DFT results

| formula | symmetry | case | method | remark | result | measured |
|---|---|---|---|---|---|---|
| Pb$_6$CdSTe$_6$ | R3m | (0001)-plane biaxial strain: +1.5%, cell clamped out of plane | HSE06 | - | mean NN distance 3.181 Å; minimum first-shell coordination distance d$_{min}$ of Pb 3.055 Å; longest Pb–neighbour distance in the first coordination sphere 3.298 Å | - |
| Cs$_2$NaZnF$_6$ | Fm$\bar{3}$m | at p = 8 GPa | AM05 | doubtful: the average over energy may be far from the value at the Fermi level itself, and can even change the other way | mean density of states in a window of roughly ±0.2 eV centred on E$_F$ 0.955 states/eV per atom | - |
| Nb$_6$C$_2$ON$_3$ | Cm | - | RPA@r2SCAN | - | heat of formation -1.1 eV atom⁻¹ | - |
| Sr$_2$NiCuSb$_2$ | P$\bar{6}$m2 | - | r2SCAN | - | mean atomic volume 26 Å^3/atom | - |
| TiRh$_2$ | Cmmm | (001) in-plane biaxial strain of +0.5% | PET-OMAD-S (machine-learned potential) | - | mean atomic volume 14 Å^3/atom | - |
| In$_2$S$_3$ (indium(III) sulfide) | C2/m | - | r2SCAN | - | unit-cell parameter a 6.572 Å; unit cell dimension b 11.39 Å; c lattice constant 6.594 Å; crystal density 4.662 g/cc; mean NN distance 2.579 Å; β (conventional cell) 109.8 degrees | In2S3 (β, I41/amd): density = 4.63 g/cm³ (300 K) |
| PtNiSi$_2$ | Pmn2$_1$ | - | optB86b-vdW | - | mean density of states in a window of roughly ±0.2 eV centred on E$_F$ 0.292 states/eV per atom | - |
| D022 niobium trialuminide | - | - | LDA | - | wavenumber of the lowest-lying optical phonon at the Brillouin zone centre (negative if imaginary) 174.2 cm-1 | - |
| CsRb$_2$TaPo$_4$ | I$\bar{4}$2m | - | r2SCAN+D3(BJ) | - | mean atomic volume 46 Å^3/atom | - |
| BaCaSbBr | R$\bar{3}$m | - | PET-OMat-S (machine-learned potential) | - | mean atomic volume 39 Å^3/atom | - |
| B11 TiCu | - | under +1.5% shear between [100] and [001] | HISS | without LO-TO splitting | maximum zone-center phonon frequency (no LO-TO splitting) 331 cm-1 | - |
| Mn2FeSn3 | Cmmm | - | PBEsol | - | mean density of states in a window of roughly ±0.2 eV centred on E$_F$ 0.485 states/eV per atom; spin polarisation of the electronic states near the Fermi level -39.03 %; shear modulus (VRH average) 72.50 GPa; isotropic Young's modulus in the Voigt–Reuss–Hill (VRH) scheme 181.6 GPa; maximum local spin moment 2.235 μB; ν$_H$ 0.253 | - |